Crystal, Case, Method, Remark, "Valence band edge of the top half of the slab, referenced to the vacuum level [eV]", Conduction band minimum of the slab's upper half relative to vacuum [eV]
"F-containing amorphous HfO2 (restructured, HF uptake of 6.7 molecules nm⁻²)", surface area of 1.20 nm² per cell, HSE06//r²SCAN+rVV10, "a rebuilt layer, which a real surface needn't reach; one patch of a glass that a learned potential made", -8.10, -2.26
"(100)-(2×1) Si0.5Ge0.5 with a single Cl on each dimer atom, after trading 6.5 Cl per nm² for F", surface area of 1.23 nm² per cell, HSE06//r²SCAN+rVV10, "a rebuilt layer, which a real surface needn't reach; one random arrangement of the alloy; r2SCAN+rVV10 missed its lab check on level shifts", -6.03, -5.11
initially clean AlN(10-10) after adsorption of 2.2 Cl atoms per nm², surface area of 0.93 nm² per cell, r²SCAN+rVV10, -, -6.11, -3.37
reorganized amorphous Al2O3 surface with F after removal of 2.7 O/nm² and addition of 2 F in place of each, surface area of 1.11 nm² per cell, r²SCAN+rVV10, one patch of a glass that a learned potential made, -9.10, -3.38
"β-Si3N4(0001) with 6.0 NH2 and 6.0 NH per nm², after replacing 4.0 NH2 per nm² by F", surface area of 1.50 nm² per cell, r²SCAN+rVV10, -, -5.51, -0.61
"OH-terminated amorphous SiO2 (restructured, HCl uptake of 4.1 molecules nm⁻²)", surface area of 1.45 nm² per cell, HSE06//r²SCAN+rVV10, "a rebuilt layer, which a real surface needn't reach; one patch of a glass that a learned potential made", -8.60, -1.90
"hydroxylated wurtzite ZnO(0001), with 5.6 bridging OH per nm²", surface area of 1.08 nm² per cell, HSE06//r²SCAN+rVV10, the polar slab has an unscreened field, -5.00, -2.15